DFT results

Crystal; Case; Functional; Remark; Enthalpy at 298 K relative to the separated reactants [kJ/mol]
pre-reactive complex for gas-phase ligand exchange between ScBr3 and AlH(CH3)2 to form ScHBr2 and Al(CH3)2Br; multiplicity = 1; ωB97M-V//ωB97X-D3(BJ); not checked against measurements; -135.0
reactant complex of the gas-phase reaction HfCpCl3 + HOSiH2OSiH2OH → Hf(OSiH2OSiH2OH)Cl3 + CpH; "singlet; path: direct proton transfer from the second OH; second reactant: a molecular model of a pair of neighbouring silanols; surface modeled: silica"; r²SCAN-D4//ωB97X-D3(BJ); not checked against measurements; -81.7
reactant complex of the gas-phase ligand exchange CoCp(CO)2 + AlH3 → CoH(CO)2 + AlH2Cp; multiplicity = 1; ωB97M-V//ωB97X-D3(BJ); not checked against measurements; -62.6
an intermediate of the gas-phase ligand exchange TaCl5 + Al(CH3)3 → Ta(CH3)Cl4 + Al(CH3)2Cl; singlet, with both the old and the new bonds; r²SCAN-D4//ωB97X-D3(BJ); not checked against measurements; -76.9